compound	case	theory	remark	total-energy difference (strained minus stress-free cell) [meV per formula unit]	average biaxial stress (+ tensile, − compressive) [GPa]
Ruddlesden–Popper (RP) compound Ba₄Hf₃O₁₀	(001) orientation, film under -2% biaxial strain, in Cmca (now Cmce)	r2SCAN+rVV10	not checked against measurements	234.9	-7.2